DFT results

| compound | symmetry | system | theory | remark | result |
|---|---|---|---|---|---|
| PdRb$_2$H$_4$(100) | P4$_2$/mnm, #136 | 5.8 Å thick layer | HSE06 | - | calculated smallest direct gap 4.100 eV |
| CoCr$_2$Ge(110) | F$\bar{4}$3m, #216 | 8.1 Å thick layer | PBEsol | doubtful | surface energy 2.24 J/m2 |
| Mg$_4$Ca$_8$Sr | I4/mmm, #139 | Ba-on-Ca substitution (12-fold site), with 12.5% barium | r2SCAN | - | lattice constant a 12.13 Å; lattice constant c 6.861 Å; mean distance from the doped site to its 12 nearest neighbours 3.866 Å; change in volume per atom 3.638 % |
| Ca$_3$Sr$_2$Ba$_2$ | R$\bar{3}$m, #166 | La-on-Ca substitution (next to 3 Ba, 1 Ca and 4 Sr), on 1 of 12 sublattice sites | r2SCAN+D3(BJ)-ATM | - | density of states within about 0.4 eV of the Fermi level 1.382 states/eV per atom |
| Sr$_2$Si(110) | Pnma, #62 | 8.6 Å thick layer | PBEsol+D3(BJ) | - | calculated band gap 0.20 eV |
| AlZr$_2$C(11$\bar{2}$0) | R$\bar{3}$m, #166 | 6.6 Å thick layer | LDA | - | work function 3.34 eV |
| Al$_2$GaAs$_3$ | P6$_3$mc, #186 | Ge-on-As substitution (next to 4 Al), on 1 of 24 sublattice sites | r2SCAN+D3(BJ)-ATM | doubtful: the moment doesn't fit the electron count, so bands are partly filled on this k-mesh | net spin moment of the cell 0.555 μB; largest spin moment on one atom 0.115 μB |
| SnCu$_3$ | P6$_3$/mmc, #194 | Mo-on-Sn substitution, on 1 of 6 sublattice sites | PBEsol | - | density of states within about 0.4 eV of the Fermi level 0.397 states/eV per atom |